First-principles data

With PBE0-D3(BJ)/SMD//B3LYP-D4, we obtain for the reaction HCl + Sb(OH)$_{2}$(OSb(OH)$_{2}$) → SbCl(OH)$_{2}$ + Sb(OH)$_{3}$ in aqueous solution (un-ionized molecules at 1 M in pure water, without explicit solvation) (remark: checked against only a few measurements) a Gibbs energy of reaction at 25 °C of -55.9 kJ/mol.
With HSE06 ΔSCF on r²SCAN geometries, we obtain for an O atom (neighbours Ga at 1.84 Å (which has 4 O), Ga at 1.87 Å (5 O), Zn at 2.08 Å (4 O), Zn at 2.17 Å (5 O); 2.47 Å from the defect) at an O vacancy (charge +2; the missing O was bonded to 3 Ga; nearest metals Ga at 2.4 Å, Ga at 2.5 Å, Ga at 2.6 Å, Ga at 2.8 Å and Zn at 3.0 Å) in a-Ga-Zn-O (cation ratio Ga:Zn = 2:1) (remark: not checked against measurements; a learned potential made the glass; includes a lasting rearrangement of the glass; without the cell's charged background, about 0.2 eV higher per unit of positive charge) a core-level O 1s binding-energy shift (relative to its element's mean in the defect-free film) of 0.01 eV.
Calculations on the nitrogen–silicon complex (NO–SiGa) in IGZO (InGaZnO$_{4}$) (P2/m) (Ga and Zn ordered in rows, charge 0, C1 symmetry, local vibrational mode: the 3rd highest of 4, mainly a stretch of O-Si) with r²SCAN (remark: its lab check passed, but had no case like this) yield an isotope shift of the harmonic wavenumber (³⁰Si in place of ²⁸Si at the defect's Si) of -4.5 cm-1, an isotope shift of the harmonic wavenumber (¹⁵N in place of ¹⁴N at the defect's N) of -0.9 cm-1 and an isotope shift of the harmonic wavenumber (¹⁸O in place of ¹⁶O at an O 1.69 Å from the defect's Si) of -34.8 cm-1.
With RPBE//PBE0-D3(BJ), we obtain for the gas-phase reaction CH3CHNCH3 → CH3CHN + CH3 a reaction enthalpy at 298 K of 278.3 kJ/mol.
With HSE06 on r²SCAN geometries, we obtain for a Zn atom (bonded to 4 O; 3.01 Å from the defect) at an O vacancy holding one H (charge +1; as H on metal; the missing O was bonded to 2 In and 2 Zn; nearest metals Zn at 1.9 Å, In at 2.0 Å, In at 2.2 Å, Zn at 2.4 Å and Zn at 3.0 Å) in amorphous 5:1:6 indium-gallium-zinc oxide (remark: such values missed their lab check; a learned potential made the glass) a quadrupole coupling C_Q of ⁶⁷Zn of 15.1 MHz.
With r²SCAN, we obtain for Rh$_{5}$Ge$_{3}$ (Pbam) (relaxed using the r2SCAN functional, c the shortest axis and b the longest) a ballistic conductance per area (across the (111) plane) of 0.412 ×10¹⁵ S/m².
Calculations on the hydrogen–oxygen complex (H$_{\mathrm{i}}$–O$_{\mathrm{i}}$) in α-quartz silica (P3$_{2}$21) (net magnetization 1 μB (q = 0), 0 μB (q = -1), metastable geometry for q = 0) with DD-r²SCAN (remark: one vibration describes it poorly; such values missed their lab check) yield a Huang Rhys factor (charge 0, from the geometry of charge -1) of 65, an effective phonon energy (charge 0, along the 0/-1 configuration coordinate) of 34 meV, a Huang Rhys factor (charge -1, from the geometry of charge 0) of 68 and an effective phonon energy (charge -1, along the 0/-1 configuration coordinate) of 43 meV.
With optB88-vdW//rev-vdW-DF2, we obtain for CHCHCCHCHCHC on Pt(111) (remark: the same calculation in rev-vdW-DF2 missed its lab check) a formation energy (against CH4(g) and H2(g)) of 7.05 eV.
With ωB97X-D3(BJ), we obtain for gaseous CHF2Cl⁺ (doublet, cation of: chlorodifluoromethane) a zero-point energy of 0.609 eV, a lowest harmonic wavenumber of 129 cm-1 and a highest harmonic wavenumber of 3208 cm-1.
With scalar-relativistic r²SCAN, we obtain for an isolated pair of neutral Cu and Ag atoms (lowest electronic state found, spin-unrestricted) an expectation value of S² (0.3 Å apart) of 1.00, an expectation value of S² (0.35 Å apart) of 2.01, an expectation value of S² (0.4 Å apart) of 2.02, an expectation value of S² (0.45 Å apart) of 2.12, an expectation value of S² (0.5 Å apart) of 0.00 and an expectation value of S² (0.6 Å apart) of 0.00.
With RPBE//rev-vdW-DF2, we obtain for SiI on Si-terminated Mo$_{5}$Si$_{3}$(110) (remark: the same calculation in rev-vdW-DF2 missed its lab check) a formation energy (against SiH4(g), HI(g) and H2(g)) of -1.02 eV.
Calculations on an ordered monolayer of the carboxylic acid C9H18O2 (R-COOH → RCOO* + H*, R = octyl, H* on a surface anion) on Al$_{2}$O$_{3}$(0001) (α phase, clean surface) with BEEF-vdW on rev-vdW-DF2 geometries (remark: this kind of calculation missed its lab check) yield a packing density with the lowest energy per molecule (out of 2.56, 3.41 and 5.11) of 3.41 molecules/nm².
Calculations on the reaction Ru(C6H6)(chd) → Ru(C6H6)* + chd (Ru(C6H6)(chd) = (benzene)(1,3-cyclohexadiene)ruthenium) on non-crystalline TiO$_{2}$ with 4.1 surface OH groups per square nanometer (1.46 nm² periodic slab, gas held at 10 Pa) with transition-state theory on optB88-vdW//r²SCAN+rVV10 (remark: r2SCAN+rVV10 missed its lab check on sticking probabilities; a higher saddle may lie on the way; a lower path may exist; an upper limit; its electronic state is in doubt; one patch of a glass that a learned potential made; other bonds change too; with estimated vibrations) yield a log10 of the net rate per site in s⁻¹, ignoring competing reactions (150 °C) of -14.8, a log10 of the net rate per site in s⁻¹, ignoring competing reactions (250 °C) of -11.2, a log10 of the net rate per site in s⁻¹, ignoring competing reactions (350 °C) of -9.1 and a log10 of the net rate per site in s⁻¹, ignoring competing reactions (450 °C) of -7.5.
With r²SCAN+rVV10, we obtain for tetrakis(dimethylamido)molybdenum adsorbed on AlN(0001) with every outermost Al atom capped, 75% by NH$_{2}$ and 25% by NH$_{3}$ (supercell area of 1.00 nm²) (remark: not checked against measurements; the polar slab has an unscreened field) a molecular adsorption energy (negative if bound) of -0.67 eV.
Calculations on a vacancy on an O site in a stack of amorphous HfO$_{2}$ with TaN(001) electrodes on both sides (site in the amorphous HfO$_{2}$ film with 3 Hf bonds, 7.2 Å from the electrode's outermost plane at interface 2, 8.0×10¹³ cm⁻²) with LAK (remark: one site in one model) yield a charge state at the electrode's Fermi level of 0.00 e and a number of Bader electrons that the electrode gains from the defect of 0.00.
With a collision-limit estimate on CCSD(T)//PBE0-D3(BJ), we obtain for the gas-phase reaction Ta(O)Me3 → Ta(O)Me2 + Me (remark: not checked against measurements) a log10 of an upper bound on the high-pressure rate constant in s⁻¹ (200 °C) of -18.8, a log10 of an upper bound on the high-pressure rate constant in s⁻¹ (300 °C) of -12.3 and a log10 of an upper bound on the high-pressure rate constant in s⁻¹ (400 °C) of -7.7.
Calculations on SiMe3Cl adsorbed on GaN(0001), with OH on three in four of the top Ga atoms and H2O on the rest (coverage 0.95 per nm², reacted: split into SiC3H10O (with OH from the surface, unbound) and Cl (on Ga), 1 Si-Cl bond opened) with r²SCAN+rVV10 (remark: not checked against measurements; the slab has an unscreened polarization field; the surface is metastable, as it has a lower form; other products may be lower) yield a reactive adsorption energy from the gas (negative if exothermic) of -1.34 eV.
Calculations on an O atom (in ClMoO2; bonded to Mo) of the adsorbed product of the step MoO2Cl2 → MoO2Cl* + Cl* on pristine p(2×2)-reconstructed Si(100) with buckled dimers (adsorbate coverage of 0.85 per nm²) with PBEsol ΔSCF on r²SCAN+rVV10 geometries (remark: not checked against measurements; the product may have lower forms; less sure, as electrons probably drifted into a level that the hole pulls down) yield a core-level O 1s binding-energy shift (relative to O bonded to Mo in gaseous MoO2Cl2) of -2.67 eV.
Calculations on an N vacancy near the interface of Si$_{3}$N$_{4}$ deposited on the polar faces of Al$_{0.25}$Ga$_{0.75}$N (3.7 Å into amorphous Si$_{3}$N$_{4}$ from interface 2 (N face, (000$\bar{1}$), of Al$_{0.25}$Ga$_{0.75}$N), site bonded to 3 Si) with HSE (remark: one site in one model; one charge is only metastable; the glass itself may hold the carrier; this method missed its lab check) yield a transition level above valence band of Al0.25Ga0.75N (+2/+1) of 0.42 eV, a transition level below conduction band of Al0.25Ga0.75N (+2/+1) of 3.30 eV, a transition level above valence band of amorphous Si3N4 (+2/+1) of -0.22 eV and a transition level below conduction band of amorphous Si3N4 (+2/+1) of 4.66 eV.
With HSE06-D3//r²SCAN+rVV10, we obtain for dicobalt hexacarbonyl tert-butylacetylene adsorbed on amorphous HfO2 with 6.7 OH per nm² (coverage 0.42 per nm², intact) (remark: not checked against measurements; one small patch, and a learned potential made the glass) an adsorption energy (negative if bound) of -1.40 eV.
Calculations on the reaction [C2H5S]* + Ru(tmm)(CO)3 → [C2H5S]Ru(tmm)(CO)2* + CO (Ru(tmm)(CO)3 = tricarbonyl(trimethylenemethane)ruthenium) at a full inhibitor layer of ethanethiol (bound by EtSH → C2H5S* + ½ H2; 5.0 per nm²) on clean TiN (100) facet (supercell area of 1.78 nm²) with optB88-vdW//r²SCAN+rVV10 (remark: not checked against measurements; other bonds change too) yield a reaction energy (from the separated reactants to the adsorbed products) of 0.90 eV and a reaction energy (from the separated reactants to the separated products) of 0.76 eV.
Calculations on the reaction Ir(hfac)* → Ir(CF3C(O)CC(CF3)O)* + H* on Ir(111) (hfac: hexafluoroacetylacetonate) with harmonic transition-state theory on optB88-vdW//rev-vdW-DF2 (remark: the same calculation in rev-vdW-DF2 missed its lab check on barriers) yield a log10 of the forward rate constant in s⁻¹ (200 °C) of -0.7, a log10 of the forward rate constant in s⁻¹ (300 °C) of 1.6, a log10 of the forward rate constant in s⁻¹ (400 °C) of 3.2 and a log10 of the backward rate constant in s⁻¹ (300 °C, per site at unit coverages) of 2.4.
Calculations on P trapped at a vacancy of Ru in RuAl (Pm-3m) (P next to 7 Ru and 4 Al, one Al atom moved from its own site to a site of Ru) with r²SCAN yield a vibrational energy ħω of P in the fixed host (lowest of three modes) of 32 meV, a vibrational energy ħω of P in the fixed host (middle of three modes) of 32 meV and a vibrational energy ħω of P in the fixed host (highest of three modes) of 38 meV.
With r²SCAN, we obtain for monoclinic (P21/c) HfO2 with Bi on 12.5% of the cation sites and compensating vacancies on 3.12% of the O sites (stress-free, one quasi-random Hf28Bi4O62 cell) a mean static permittivity (at fixed strain) of 20.3, a lowest principal static permittivity (at fixed strain) of 16.7, a middle principal static permittivity (at fixed strain) of 20.4 and a highest principal static permittivity (at fixed strain) of 23.7.
Calculations on the aqueous cleavage of the Si-H bond of Si(OSiH3)(SiH3)(OH)-H (a cluster model of silicon with oxygen) by OH⁻ (3 added explicit waters, c(etchant) = 1 mol/L, along the associative path) with ωB97M-V/SMD//B3LYP-D4 (remark: this method missed its lab check) yield an electronic energy of the product complex relative to the separated reactants of -149.0 kJ/mol.
With HSE, we obtain for missing oxygen atom in the amorphous In$_{2}$O$_{3}$ network (180-atom cell, configuration 2, Fermi energy at the conduction band edge, ½O$_{2}$ reference) (remark: a learned potential made the glass; not checked against measurements) a formation energy at the most stable site (charge +2) of 1.03 eV and a formation energy at the most stable site (charge 0) of 2.23 eV.
Calculations on SiCl$_{3}$I(a) → SiCl$_{3}$(a) + I(a) on the (110) face of CsCl-prototype RuSi terminated by both Ru and Si with RPBE//rev-vdW-DF2 (remark: not checked against measurements) yield a reaction energy (each species adsorbed separately) of -1.41 eV.
Calculations on a parallel bilayer of H-MoTe2 in AbA BcB stacking (under a vertical pressure of 8 GPa, sites lettered from the bottom, anions in capitals) with rev-vdW-DF2 (remark: not checked against measurements; sensitive to the choice of valence shells) yield an interlayer spacing between the facing atomic planes of 2.854 Å.
With scalar-relativistic MP2, we obtain for a single gas-phase pair of neutral Sc and Co atoms (lowest electronic state found, relative to the separated-atom limit) (remark: not checked against measurements; far from CCSD(T), as second order isn't enough) an interaction energy (1.1 Å apart) of 25.49 eV, an interaction energy (1.2 Å apart) of 10.28 eV, an interaction energy (1.3 Å apart) of 1.036 eV, an interaction energy (1.4 Å apart) of -4.341 eV, an interaction energy (1.5 Å apart) of -7.179 eV and an interaction energy (1.6 Å apart) of -8.181 eV.
Calculations on SiHF$_{2}$* dissociation into SiF$_{2}$* and H* on the Si-terminated C49-TiSi$_{2}$(021) surface (a < c < b) with optB88-vdW//rev-vdW-DF2 (remark: not checked against measurements) yield a reaction energy (each species adsorbed separately) of -0.18 eV.
With r²SCAN, we obtain for an O atom (bonded to 1 In and 3 Zn; 3.36 Å from the defect) at an O vacancy (charge +2; the missing O was bonded to 1 In, 1 Ga and 1 Zn; nearest metals Zn at 2.1 Å, Ga at 2.7 Å, In at 2.9 Å, Zn at 3.4 Å and Ga at 3.5 Å) in amorphous 1:2:1 indium-gallium-zinc oxide (remark: not checked against measurements; a learned potential made the glass; includes a lasting rearrangement of the glass; without the cell's charged background, about 0.2 eV higher per unit of positive charge; with the core hole its sign may differ) an initial-state O 1s binding-energy shift (relative to its element's mean in the defect-free film) of 0.22 eV and an initial-state O 1s binding-energy shift (relative to the same atom without the defect) of 0.14 eV.
With r²SCAN, we obtain for an In atom (with a share of the trapped electrons; neighbours O at 2.13, 2.21, 2.29 and 2.36 Å; nearest metal Zn at 2.83 Å; 1.67 Å from the defect) at an O vacancy (charge 0; the missing O was bonded to 2 In and 1 Zn; nearest metals Zn at 1.7 Å, In at 1.7 Å, In at 2.1 Å, In at 3.2 Å and In at 3.4 Å) in amorphous In-Zn oxide (In:Zn = 1:1) (remark: such values missed their lab check, which had only other elements; a learned potential made the glass; the sign means little, as η is near 1) a quadrupole coupling C_Q of ¹¹⁵In of -171 MHz and a field-gradient asymmetry η of 0.96.